Calculated properties

- Ba2AlNbO6 in Fm-3m, W on Nb's site, in the growth that favours it most: r2SCAN with HSE06 band edges (remark: further charges may be stable) formation energy for E_F in the middle of the band gap -0.54 eV
- YSc3O6 in Ia-3, Mn on Sc's site, in the growth that favours it most: r2SCAN with HSE06 band edges (remark: further charges may be stable) formation energy for E_F in the middle of the band gap 0.88 eV
- tetragonal ordered Mg₀.₂₅Cd₀.₇₅Te in #121, point defect Gd_Cd, site 4d at 0 0.5 0.25, in the growth that favours it most: r2SCAN+rVV10 with HSE06 band edges formation energy for E_F in the middle of the band gap 0.98 eV
- α-gallium phosphate in #152, point defect Mg_Ga, in the growth that favours it most: r2SCAN with HSE06 band edges (remark: further charges may be stable) formation energy for E_F in the middle of the band gap 0.75 eV
- orthorhombic bismuth metasilicate in #36, point defect Sm_Bi, in the growth that favours it most: r2SCAN with HSE06 band edges (remark: further charges may be stable) formation energy for E_F in the middle of the band gap 0.35 eV
- trigonal BaO₆PdTe in #149, point defect Te_Pd, in equilibrium with the phases into which the crystal would decompose: r2SCAN with HSE06 band edges (remark: further charges may be stable) formation energy for E_F in the middle of the band gap -0.11 eV
- wolframite-type ScNbO4 in P2/c, interstitial O, in the growth that favours it most: r2SCAN with HSE06 band edges formation energy for E_F in the middle of the band gap 2.76 eV
- lanthanum hafnate pyrochlore, point defect Oᵢ, in the growth that favours it most: r2SCAN with HSE06 band edges (remark: further charges may be stable) formation energy for E_F in the middle of the band gap -0.78 eV
- rhombohedral ordered Ba₁.₅Sr₀.₅ZnWO₆ in #160, point defect Nb_W, site 3a at 0 0 0.38, in the growth that favours it most: r2SCAN with HSE06 band edges (remark: further charges may be stable) formation energy for E_F in the middle of the band gap 0.15 eV
- tetragonal LaOSbZn in #129, point defect F_O, in the growth that favours it most: r2SCAN with HSE06 band edges (remark: further charges may be stable) formation energy for E_F in the middle of the band gap 0.15 eV
- cubic Ge₂In₆O₉Pt in #225, point defect Al_Ge, in the growth that favours it most: r2SCAN with HSE06 band edges (remark: further charges may be stable) formation energy for E_F in the middle of the band gap 0.35 eV
- tetragonal scheelite bismuth vanadate, point defect Oᵢ, in the growth that favours it most: r2SCAN with HSE06 band edges (remark: further charges may be stable) formation energy for E_F in the middle of the band gap 2.51 eV